[LDA] YAlO3 [R32], N substituting for O (next to 2 Al and 2 Y), 8.33% N: total spin moment per cell = 1 μB, largest single-site spin moment (m_max) = 0.246 μB
[r²SCAN] Ag5CuSn2 [Pm], Li-on-Ag substitution (LiAg) (site 1 of 5), 1-in-20 replacement (remark: doubtful: it includes the strain energy of another functional's geometry): substitution energy = -0.8 eV
[LDA] NaAuO2 [C2/m] (remark: doubtful: it includes the strain energy of another functional's geometry): enthalpy of formation = -1.0 eV/atom
[PET-MAD-S 1.6 (machine-learned potential)] Li2GeSe3 [Cc]: G_VRH = 13.38 GPa, Hill-averaged Young's modulus = 34.89 GPa, maximum zone-centre vibrational frequency of the computational cell = 388.3 cm-1
[GGA-PBEsol] Ge3Si [P3m1], Mn-on-Si substitution (MnSi), 1-in-9 replacement (remark: doubtful: the moment doesn't fit the electron count, so bands are partly filled on this k-mesh): total spin moment per cell = 3.498 μB, largest single-site spin moment (m_max) = 3.741 μB
[LDA] Hf3ZrN4 [I4/mmm], neutral N vacancy (VN) (next to 4 Hf and 2 Zr), 32-atom supercell, referenced to the pure elements (remark: doubtful: it includes the strain energy of another functional's geometry): E_form = 4.0 eV
[GGA-PBEsol] Al3AsSb2 [P3m1], Se-on-Sb substitution (SeSb) (site 3 of 4), 1-in-12 replacement (remark: doubtful): total spin moment per cell = 0.346 μB, largest single-site spin moment (m_max) = 0.010 μB
[MACE-MPA-0 (machine-learned potential)] CoNiSi2(100) [Pmn21], 6.3-Å-thick slab: surface energy γ = 2.0 J m-2
[GGA-PBE] Ni2AuAg(010) [C2/m], 4.2-Å-thick slab: surface energy γ = 1.2 J m-2
[TPSS] GaAlN2, (100) thin film, ~10 Å thick ({11-20} of the parent hexagonal lattice): electron affinity = 3.4 eV
[HSE06@PBE] LaYO3, (010) thin film, thickness ≈ 8 Å, indices referred to the ordered cell: calculated minimum vertical band gap = 4.547 eV
[revPBE] ZrTiCoSi2(100) [I-4m2], 5.6-Å-thick slab: magnetic moment = 0.2 μ_B/atom
[GGA-PBE] Mg3Sn, (0001) thin film, thickness of about 13 Å, with substitution of the outermost Mg by In: calculated E_gap = 0.0 eV
[GGA-PBEsol] Pb5S2Se2Te(100) [I4mm], 8.6-Å-thick slab: surface energy γ = 0.3 J m-2
[PBE+D3(BJ)] Cs4Si2As3P [Cm]: calculated E_gap = 1.1 eV
[rSCAN] AlTaO4(110) [I41md], 9.2-Å-thick slab: VBM depth below vacuum = 8.4 eV
[MACE-MPA-0+D3(BJ) (machine-learned potential)] Co8GeSi7 [R3], Pt-on-Co substitution (PtCo) (site 4 of 4), 1-in-16 replacement: substitution energy = 0.7 eV
[r²SCAN] In6Ga4Al2As9N3 [P3m1] (remark: doubtful: it includes the strain energy of another functional's geometry): E_mix (ref. In3Ga2AlAs6 and In3Ga2AlN6, both P3m1) = 227.4 meV per atom
[GGA-PBE] In2GaSbAs2 [P3m1], neutral Ga vacancy (next to 1 As and 3 Sb), 48-atom cell: average outward movement of the atoms coordinating the defect site = -0.313 Å, maximum atomic displacement in the host lattice = 0.399 Å
[PBE+D3(BJ)] Mo4S3Se4Te [Pm], neutral Mo vacancy (VMo) (next to 3 S, 1 Se and 2 Te), 24-site supercell: calculated energy gap between occupied and unoccupied states = 0.000 eV
[LDA] Sc3GaC [Pm-3m]: electronic DOS in a window of about ±0.4 eV centered on the Fermi energy = 0.354 states/eV per atom
[GGA-PBE] CdSbSe3, neutral Sb vacancy (VSb) in a sheet, 30-site supercell: work function Φ = 5.8 eV
[BLYP] Sr2PtAgAs2 [P-6m2], neutral Pt vacancy (VPt), 24-atom supercell, referenced to the pure elements (remark: doubtful: it includes the strain energy of another functional's geometry): E_form = 0.8 eV
[LDA] Pt2Ni, (0001) thin film, approx. thickness: 13 Å, orientation: {111} (parent cubic basis), substitution: Rh for outermost Pt (remark: doubtful): magnetic moment = 0.6 μ_B/atom
[PBE+D3(BJ)] MoWS2Se2 [P3m1], As-on-Se substitution (AsSe) (next to 3 Mo), 1-in-8 replacement: substitution energy = 1.4 eV
[GGA-PBEsol] CrMnTe2(10-10) [P-3m1], 10.6-Å-thick slab: work function Φ = 4.6 eV
[GGA-PBE] Zr2Rh2BiSb [R3m], (11-20) surface, 9.0 Å film: ⟨dNN⟩ = 2.656 Å, geometric slab thickness excluding atomic radii = 7.392 Å, shortest interatomic distance d_min = 2.540 Å
[GGA-PBEsol] In4AlAs5(100) [I-4m2], 6.4-Å-thick slab: ⟨dNN⟩ = 2.582 Å, geometric slab thickness excluding atomic radii = 4.825 Å, shortest interatomic distance d_min = 2.455 Å
[GGA-PBEsol] TiGeSi(001) [C2/c], 4.4-Å-thick slab: electronic DOS in a window of about ±0.2 eV centered on the Fermi energy = 0.757 states/eV per atom
[PET-MAD-S 1.6 (machine-learned potential)] NbPSe(100) [Immm], 5.1-Å-thick slab: surface energy γ = 1.2 J m-2
[LDA] rock-salt HfC [Fm-3m], (110) surface, 8.1 Å film: surface energy γ = 4.1 J m-2 [lab value: HfC (phase not stated): mean surface energy = 2.13 J/m² (1723 K, multiphase equilibrium)]
[r2SCAN+rVV10] beta-GaS [P63/mmc], sheet, 1 layer: conduction-band effective mass = 0.56 m_e